[PET-MAD (a learned potential)] a (11-22) grain boundary in Ru with C in hole 1 and C for its tight atom: segregation energy per defect = 0.36 eV, GB energy = 1.02 J/m2, excess volume per unit area = 0.847 Å
[PET-MAD (a learned potential)] Σ11(113) boundary in Cu with one S interstitial (site 1) per 6-fold supercell: segregation energy per defect = 0.529 eV, excess volume per unit area = 0.308 Å
[r2SCAN (relaxing)] a Σ11(113) grain boundary in Cu with C in hole 1 and C for its roomy atom and its tight atom taken out, in a 3-fold cell: segregation energy per defect = -0.793 eV, GB energy = -0.25 J/m2, excess volume per unit area = 0.778 Å, specific resistance = 0.7499 fΩ m²